- SrPtIn4 [Cmcm], (010) surface: r2SCAN+rVV10 specific surface energy 1.0 J m⁻²
- orthorhombic MgSiN2 [Pna21], (110) surface: r2SCAN specific surface energy 2.1 J m⁻²
- Lu2NaF7(110) surface [Cmm2]: r2SCAN specific surface energy 0.5 J m⁻²
- OsHf3(110) surface [I-42m]: r2SCAN specific surface energy 1.9 J m⁻²
- Y4CoCu3 [Pm], (101) surface: r2SCAN specific surface energy 1.2 J m⁻²
- Ga3Cu3Te4Se2(610) surface [C2]: r2SCAN+rVV10 specific surface energy 0.5 J m⁻²
- Au2Mn(110) surface [I4/mmm]: r2SCAN specific surface energy 1.0 J m⁻²
- Fe5Pd7 [C2/m], (40-1) surface: r2SCAN specific surface energy 1.6 J m⁻²